Simulation summary

At the RPBE level, B at the Σ3 (112)[1-10] symmetric tilt grain boundary in fcc Cu (1.6 solute atoms per nm²) (remark: the same calculation in r2SCAN missed its lab check) shows a lowest segregation energy E_seg,min with respect to the most stable solute site in bulk Cu (negative if bound) of -0.88 eV. At the r²SCAN level, interphase-boundary diffusion of Ag along coincidence-matched Cu(111)/β-Si3N4(0001) (surface cell ratio 9:1, misorientation 0°, ε1 = -0.3% and ε2 = -0.3% in Si3N4) (remark: this method missed its lab check; an idealized interface) shows a segregation energy from the energetically most favorable site in bulk copper (negative if exothermic) of -0.29 eV.